Zr2O in P-3m1 / mBEEF / cell volume per atom 16.0 Å3/atom
tetragonal NiRuBi<sub>2</sub>O<sub>6</sub> in P4/mmm / DFT (r2SCAN) / magnetization M 0.38 μ_B/atom
cubic CuV<sub>7</sub> in Im-3m / DFT (PBEsol) / ν (Hill average) 0.370 / v<sub>L</sub> (polycrystal) 6.274 km/s / shear sound speed (polycrystalline) 2.848 km/s / Debye temperature from elastic wave velocities 409.8 K
trigonal SnScIO<sub>6</sub> in P312 / mBJ / average electron effective mass 0.63 mₑ
tetragonal Pt<sub>2</sub>MnSc in P4/mmm, -2.4% biaxial strain in the (001) plane / DFT (PBEsol) / lattice parameter a 3.964 Å / c lattice constant 3.814 Å / density 13.58 g/cm³ / mean nearest-neighbor separation 2.751 Å / shortest Mn–neighbor distance in the first coordination shell 2.751 Å / d<sub>max</sub> from Mn to its first coordination shell 2.803 Å
trigonal Ni<sub>4</sub>VSi<sub>5</sub> in P3m1 / DFT (r2SCAN) / density 5.442 g/cm³ / mean nearest-neighbor separation 2.303 Å / lattice parameter a 3.695 Å / c lattice constant 11.00 Å / ⟨d⟩ from the Ni site to its 8 NNs 2.357 Å
Pb2Ge3C in Cm / AM05 / electronic density of states near the Fermi level (within about 0.2 eV) 0.136 states/eV per atom
tetragonal LiPbSeF in P4/nmm / DFT-LDA / elastic constant C<sub>13</sub> 45.16 GPa / elastic constant C<sub>33</sub> 70.98 GPa / elastic constant C<sub>44</sub> 31.91 GPa / ν (Hill average) 0.298 / v<sub>L</sub> (polycrystal) 3.704 km/s / shear sound speed (polycrystalline) 1.985 km/s
monoclinic Au<sub>2</sub>Ni in C2/m / EAM (force field) / minimum optical phonon frequency ω<sub>min</sub> at the Γ point (imaginary modes negative) 49.91 cm-1
trigonal strontium metaniobate in P-31m, -2.4% biaxial strain in the (0001) plane, other dimensions held / hybrid DFT (HSE06) / average electron effective mass 1.34 mₑ
trigonal Ti<sub>3</sub>SnSe<sub>6</sub>Te<sub>2</sub> in P3m1, at 4.5 GPa / r2SCAN+rVV10 / electronic density of states near the Fermi level (within about 0.4 eV) 0.415 states/eV per atom
rhombohedral Ga<sub>7</sub>N<sub>5</sub>P<sub>2</sub> in R3m / PET-OMat-S (machine-learned potential) (remark: without LO-TO splitting) / highest optical phonon frequency at Γ 637 cm-1